gaseous TiCl(NMe2), name: chloro(dimethylamido)titanium | binary-encounter-Bethe (BEB) theory on Hartree-Fock orbitals with an ωB97M-V threshold (remark: not checked against measurements; Hartree-Fock's electronic state may differ from DFT's) | electron-impact TICS at 8 eV 0.115 Å² | electron-impact TICS at 10 eV 0.394 Å² | electron-impact TICS at 12 eV 0.932 Å² | electron-impact TICS at 15 eV 2.60 Å² | electron-impact TICS at 20 eV 5.75 Å² | electron-impact TICS at 30 eV 10.2 Å²
gaseous WOCl, name: chlorooxotungsten | PBE0-D3(BJ)//ωB97X-D3(BJ) (remark: the doublet is spin-contaminated, so the true gap may differ much) | electronic spin-state splitting E_doublet − E_quartet 0.55 eV
reaction Ru(acac)2(CO)2* → Ru(acac)(CO)2* + acac* on Ru(0001) precovered with 5.7 NH per nm², 1.59 nm² cell, acac: acetylacetonate | RPBE//rev-vdW-DF2 (remark: any barrier to entering the layer is left out; DFT didn't follow the whole path) | E_a,app (from the gas-phase reactant) 1.89 eV
m-HfO2, Fe at an interstitial site (Fe_i), charge +2, spin 2, about Ci symmetry, nucleus: Hf with 7 O at 2.04 to 2.22 Å, 2.99 Å from the atom with the most spin, mean of 2 alike | r2SCAN on HSE06 geometries | N↑ − N↓ in the atom's Voronoi cell -0.001 electrons
P42/nmc tetragonal Hf0.5Zr0.5O2, Ba on 3.12% of cation sites, compensating O vacancies on 1.56% of O sites, clamped to the polar phase's (001) plane at +3% biaxial strain, in its own lowest orientation, one quasi-random Zr16Hf15BaO63 cell | DFT (PBEsol) (remark: not checked against measurements; the tetragonal cell is distorted, and is tetragonal only on average) | min(a_pc, b_pc, c_pc) 5.058 angstrom | intermediate pseudocubic lattice parameter 5.188 angstrom | length of the longest pseudocubic cell edge 5.420 angstrom
gas-phase reaction YCl2(NH2) → YCl2 + NH2 | PBE0-D3(BJ) | initial-state Y-N bond length for the ligand that is lost 2.097 angstrom | cumulative Wiberg-Mayer bond order of the leaving ligand to the remaining fragment 1.07 | relaxed bond force constant k_relaxed for the bond that dissociates 269 N/m | total Bader charge of the departing ligand in the reactant complex -0.65 e | vertical bond dissociation energy, electronic energy only 424 kJ mol⁻¹
CH3CH* + O* → CH3C* + OH* on Cu(111) | optB88-vdW//rev-vdW-DF2 (remark: not checked against measurements) | surface reaction energy ΔE, each adsorbate in its own cell -0.37 eV
D022 Al3Hf(112) with one adsorbed F atom per cell, 116 Å² surface cell | PBEsol + SOC + Boltzmann transport (remark: the same calculation in r2SCAN missed its lab check on pure metals) | degree of diffuse electron scattering, 1 - p (0 when purely specular) 0.858 | thickness-normalized surface resistivity contribution, Δρ·t per surface, thick film, current-direction average 22.93 μΩ cm nm | (ρ_film − ρ_0)·t/2 for a thick film with two identical surfaces, j ∥ [11-1] 27.57 μΩ cm nm | (ρ_film − ρ_0)·t/2 for a thick film with two identical surfaces, j ∥ [1-10] 18.29 μΩ cm nm | σ_d (diffuse scattering, per defect) 16.2 Å² | defect contribution to resistivity times film thickness, relative to the clean surface and normalized to 1 defect/nm² 4.32 μΩ cm nm